First-principles data

| Compound | Space group | Theory | Remark | Hole conductivity effective mass (directional harmonic mean) [m₀] |
|---|---|---|---|---|
| B$_{3}$InN$_{4}$ | P$\bar{4}$3m | LDA | doubtful | 1.000 |
| Ge$_{2}$N$_{8}$PbSi$_{3}$ | R$\bar{3}$m | GLLB-SC | - | 1.042 |